Simulation summary

Crystal & Symmetry & Case & Functional & Result & observed \\
\hline
wurtzite GaN & - & - & DFT (r2SCAN) & volumetric mass density 6.11 g cm⁻³; energy above the lowest-energy combination of other phases -646 meV per atom; cohesion energy 4.47 eV/atom & density = 6.095 g/cm³, cohesive energy = 205.6 kcal/mol (atomization energy per formula unit) \\
Cu2DySi2 & P-3m1 & - & DFT (r2SCAN) & volumetric mass density 6.50 g cm⁻³; energy above the lowest-energy combination of other phases 365 meV per atom; electronic DOS g(E$_F$) 0.50 per eV per atom & - \\
Cs$_3$O$_4$V & Pnma & - & DFT (r2SCAN) & volumetric mass density 4.60 g cm⁻³; energy above the lowest-energy combination of other phases -139 meV per atom; cohesion energy 4.62 eV/atom & - \\
AgFeO$_4$Pt & P2/m & - & r2SCAN+U & volumetric mass density 7.02 g cm⁻³; energy above the lowest-energy combination of other phases 51 meV per atom & - \\
B$_{11}$BeSc$_2$Y$_2$Zr$_2$ & Pm & no spin & DFT (r2SCAN) & volumetric mass density 4.82 g cm⁻³; electronic DOS g(E$_F$) 0.284 per eV per atom & - \\
MoS$_2$Se$_2$W & Pm & - & r2SCAN+rVV10 & volumetric mass density 7.18 g cm⁻³; energy above the lowest-energy combination of other phases 22 meV per atom; cohesion energy 5.12 eV/atom & - \\
Hg$_3$LaPd$_2$ & P6/mmm & - & DFT (r2SCAN) & volumetric mass density 11.99 g cm⁻³; energy above the lowest-energy combination of other phases 96 meV per atom; cohesion energy 2.69 eV/atom; electronic DOS g(E$_F$) 0.66 per eV per atom & - \\
SeTe$_3$Y & P4/nmm & - & vdW-DF3-opt2 & volumetric mass density 6.08 g cm⁻³; electronic DOS g(E$_F$) 0.28 per eV per atom & - \\
Pt$_2$Re & P$\bar{3}$m1 & - & optB86b-vdW & volumetric mass density 21.17 g cm⁻³; energy above the lowest-energy combination of other phases 87 meV per atom; electronic DOS g(E$_F$) 0.96 per eV per atom & - \\
Cs2NaSb & R3m & - & r2SCAN+rVV10 & volumetric mass density 3.92 g cm⁻³; cohesion energy 1.93 eV/atom & - \\
Pt$_2$Sb$_2$SnTe & P2$_1$ & - & r2SCAN+rVV10 & volumetric mass density 10.66 g cm⁻³; energy above the lowest-energy combination of other phases 3 meV per atom; cohesion energy 4.52 eV/atom & - \\
Ga$_2$Te$_3$Tm & Immm & - & DFT (r2SCAN) & volumetric mass density 6.65 g cm⁻³; energy above the lowest-energy combination of other phases 186 meV per atom; electronic DOS g(E$_F$) 0.29 per eV per atom & - \\
KO$_2$V & C2/m & - & r2SCAN+U & volumetric mass density 4.10 g cm⁻³; energy above the lowest-energy combination of other phases 34 meV per atom & - \\
GaIn$_3$Se$_3$ & Pnnm & - & DFT (r2SCAN) & volumetric mass density 5.56 g cm⁻³; energy above the lowest-energy combination of other phases 79 meV per atom; cohesion energy 3.03 eV/atom & - \\
Al$_3$GaS$_6$ & Pc & - & DFT (r2SCAN) & volumetric mass density 2.60 g cm⁻³; energy above the lowest-energy combination of other phases 5 meV per atom; cohesion energy 4.27 eV/atom & - \\
Sc2Se & P-3m1 & - & DFT (r2SCAN) & volumetric mass density 4.12 g cm⁻³; energy above the lowest-energy combination of other phases 60 meV per atom; cohesion energy 4.69 eV/atom; electronic DOS g(E$_F$) 0.74 per eV per atom & - \\
Rb3TlNd4Te8 & R-3m & - & r2SCAN+rVV10 & volumetric mass density 5.60 g cm⁻³; energy above the lowest-energy combination of other phases 3 meV per atom & - \\
N$_4$OTi$_4$ & I4/m & - & DFT (r2SCAN) & volumetric mass density 4.84 g cm⁻³; energy above the lowest-energy combination of other phases 28 meV per atom; cohesion energy 6.60 eV/atom; electronic DOS g(E$_F$) 0.25 per eV per atom & - \\
zircon-type HfO$_4$Si & - & - & DFT (r2SCAN) & volumetric mass density 6.95 g cm⁻³; energy above the lowest-energy combination of other phases -40 meV per atom; cohesion energy 7.18 eV/atom & density = 7 g/cm³ (hafnon, zircon type) \\
Rb$_2$Te$_2$ & Pbam & - & r2SCAN+rVV10 & volumetric mass density 4.58 g cm⁻³; energy above the lowest-energy combination of other phases -26 meV per atom; cohesion energy 2.70 eV/atom & - \\
Bi$_2$Pb$_3$Te$_6$ & P3$_1$12 & - & r2SCAN+rVV10 & volumetric mass density 7.71 g cm⁻³; energy above the lowest-energy combination of other phases 44 meV per atom; cohesion energy 3.02 eV/atom & - \\
Nb$_3$S$_{10}$W$_2$ & P$\bar{3}$m1 & - & DFT (r2SCAN) & volumetric mass density 5.39 g cm⁻³; energy above the lowest-energy combination of other phases 56 meV per atom; cohesion energy 5.35 eV/atom; electronic DOS g(E$_F$) 0.32 per eV per atom & - \\
B$_{12}$LiMg$_2$Nb$_3$ & P6/mmm & - & DFT (r2SCAN) & volumetric mass density 4.57 g cm⁻³; energy above the lowest-energy combination of other phases 7 meV per atom; cohesion energy 6.00 eV/atom; electronic DOS g(E$_F$) 0.19 per eV per atom & - \\
SSe$_3$ & P3$_1$21 & - & DFT (r2SCAN) & volumetric mass density 3.86 g cm⁻³; energy above the lowest-energy combination of other phases 28 meV per atom; cohesion energy 2.61 eV/atom & - \\